DFT results

PBE+D3 predicts that Ag3AsO3 (space group R3c) has a volume of 14.5 Å3/atom.

PET-MAD-S 1.6 (machine-learned potential) predicts that BeCd2ZnSe4 (space group Pm) (+1.5% (100) biaxial strain) has a volume of 24.7 Å3/atom.

r²SCAN predicts that CsCl-type RhAl has a volume of 13.2 Å3/atom.

GGA-PBE gives Ge7Si (space group P3m1) (+1% (0001) biaxial strain) a volume of 24.0 Å3/atom.